First-principles data

## Hf<sub>5</sub>AlSn<sub>2</sub> (C2/c), Ti<sub>Hf</sub> defect (15-fold site), site fraction 1/20
PET-OMat-S (machine-learned potential) results
ΔE<sub>sub</sub>: 0.2 eV

## SbTe (P-3m1), Cr<sub>Sb</sub> defect (site 3 of 3), site fraction 1/18
PET-OMat-S+D3(BJ) (machine-learned potential) results
ΔE<sub>sub</sub>: 0.9 eV

## wurtzite ZnTe, Ge<sub>Zn</sub> defect, site fraction 1/18
HSE06 results
remark: doubtful: it includes the strain energy of another functional's geometry
ΔE<sub>sub</sub>: 2.1 eV

## Ti<sub>2</sub>Ag (I4/mmm), Pt<sub>Ti</sub> defect, site fraction 1/18
PBEsol results
ΔE<sub>sub</sub>: -1.0 eV

## InGa<sub>7</sub>TeSe<sub>7</sub> (P3m1), Cl<sub>Se</sub> defect (site 3 of 7), site fraction 1/21
r2SCAN+D3(BJ) results
ΔE<sub>sub</sub>: 1.0 eV

## Pb4Sn2S3Se3 (P1), Ga substituting for Pb (site 4 of 4), 1 in 8
r2SCAN results
remark: doubtful
ΔE<sub>sub</sub>: 1.1 eV

## half-Heusler ZrPdGe (F-43m), Hf substituting for Zr, 1 in 8
WC results
remark: doubtful: it includes the strain energy of another functional's geometry
ΔE<sub>sub</sub>: 0.2 eV

## Cd4AsSe2I (I-42m), Sb substituting for Se, 1 in 8
PBEsol results
ΔE<sub>sub</sub>: 1.9 eV

## plattnerite (PbO<sub>2</sub>), Sn<sub>Pb</sub> defect, site fraction 1/8
optB88-vdW results
ΔE<sub>sub</sub>: -2.2 eV

## Cu<sub>2</sub>CrSe<sub>4</sub> (P-42m), Ga<sub>Cr</sub> defect, site fraction 1/4
rev-vdW-DF2 results
ΔE<sub>sub</sub>: 1.6 eV

## Co<sub>4</sub>PdSe<sub>8</sub> (I-4m2), Al<sub>Co</sub> defect, site fraction 1/8
r2SCAN results
ΔE<sub>sub</sub>: -0.9 eV

## Y6ScInN8 (P2/m), Si substituting for N (site 3 of 4), 1 in 16
optB88-vdW results
remark: doubtful: it includes the strain energy of another functional's geometry
ΔE<sub>sub</sub>: 5.5 eV

## BiSb<sub>3</sub>Te<sub>3</sub> (C2/m), Se<sub>Te</sub> defect (next to 3 Sb), site fraction 1/18
LDA results
remark: doubtful: it includes the strain energy of another functional's geometry
ΔE<sub>sub</sub>: -0.1 eV

## cinnabar-type CdTe (P3121), V substituting for Cd, 1 in 12
MACE-MPA-0+D3(BJ) (machine-learned potential) results
ΔE<sub>sub</sub>: 1.3 eV

## Ni2AuIn2 (P4/mbm), Pb substituting for In, 1 in 12
PBEsol results
ΔE<sub>sub</sub>: 0.6 eV

## Ba3LaSn2O9 (P-3m1), Ga substituting for Sn, 1 in 4
PBEsol results
ΔE<sub>sub</sub>: 1.6 eV

## IrRhCoCu (P3m1), Pt<sub>Co</sub> defect, site fraction 1/9
PBEsol results
ΔE<sub>sub</sub>: 0.1 eV

## In<sub>2</sub>Ga<sub>2</sub>PSb<sub>3</sub> (Amm2), Ge<sub>Ga</sub> defect (next to 4 Sb), site fraction 1/8
optB88-vdW results
remark: doubtful: it includes the strain energy of another functional's geometry
ΔE<sub>sub</sub>: 0.6 eV

## YScPt<sub>4</sub>Al<sub>2</sub> (P-6m2), Ge<sub>Al</sub> defect, site fraction 1/8
PBEsol results
ΔE<sub>sub</sub>: 0.7 eV

## MgAl<sub>2</sub>O<sub>4</sub> (I4<sub>1</sub>/amd), H<sub>O</sub> defect, site fraction 1/16
MACE-MPA-0 (machine-learned potential) results
ΔE<sub>sub</sub>: 6.5 eV

## Mg<sub>4</sub>Ir<sub>2</sub>GeSi (P-6m2), Sb<sub>Ge</sub> defect, site fraction 1/4
r2SCAN+SOC results
remark: doubtful: it includes the strain energy of another functional's geometry
ΔE<sub>sub</sub>: 0.5 eV

## GaTaO<sub>4</sub> (Cmmm), S<sub>O</sub> defect (next to 1 Ga and 2 Ta), site fraction 1/16
WC results
remark: doubtful: it includes the strain energy of another functional's geometry
ΔE<sub>sub</sub>: 4.2 eV

## NiSi2 (Fm-3m), Zr substituting for Ni, 1 in 8
r2SCAN+rVV10 results
ΔE<sub>sub</sub>: 3.0 eV

## Sc6As5Te (C2/m), Y substituting for Sc (site 2 of 2), 1 in 18
PET-OMat-S (machine-learned potential) results
ΔE<sub>sub</sub>: -0.3 eV

## Nb2AlC MAX phase (P63/mmc), Bi substituting for Al, 1 in 8
r2SCAN results
ΔE<sub>sub</sub>: 1.7 eV

## scheelite-type YVO<sub>4</sub> (I4<sub>1</sub>/a), Bi<sub>Y</sub> defect, site fraction 1/4
r2SCAN results
ΔE<sub>sub</sub>: 7.0 eV

## CaRh<sub>2</sub>GaSi (I4mm), Al<sub>Ga</sub> defect, site fraction 1/5
r2SCAN results
ΔE<sub>sub</sub>: -0.1 eV

## Hf<sub>2</sub>ZrNi<sub>2</sub>Si<sub>3</sub> (C2/m), Ag<sub>Ni</sub> defect (site 1 of 2), site fraction 1/12
vdW-DF2 results
remark: doubtful: it includes the strain energy of another functional's geometry
ΔE<sub>sub</sub>: 2.1 eV

## SrMg<sub>2</sub>PtGe (I4mm), In<sub>Mg</sub> defect, site fraction 1/10
MACE-MPA-0 (machine-learned potential) results
ΔE<sub>sub</sub>: 0.0 eV

## TaIr (Pmma), As<sub>Ir</sub> defect (site 1 of 2), site fraction 1/12
HSE06 results
ΔE<sub>sub</sub>: 1.6 eV

## SrRh<sub>2</sub>As<sub>2</sub> (I4/mmm), Pb<sub>As</sub> defect, site fraction 1/10
MACE-MPA-0 (machine-learned potential) results
ΔE<sub>sub</sub>: 1.1 eV

## Ba<sub>5</sub>Sr<sub>2</sub>Ca<sub>5</sub> (C2/m), La<sub>Sr</sub> defect, site fraction 1/6
r2SCAN results
ΔE<sub>sub</sub>: 0.5 eV